## NiNpCl6 [P-31m, no. 162]
r2SCAN+U+rVV10 results
energy offset ΔE to the next same-spin valence band: 0.01 eV

## AgMnAuO4 [Imma]
r2SCAN+U results
energy offset ΔE to the next same-spin valence band: 0.08 eV

## CuZn2(AsO4)2 [P-1, no. 2]
r2SCAN results
energy offset ΔE to the next same-spin valence band: 0.27 eV

## Tl5USe5 [C2/m, no. 12]
r2SCAN+rVV10 results
energy offset ΔE to the next same-spin valence band: 0.00 eV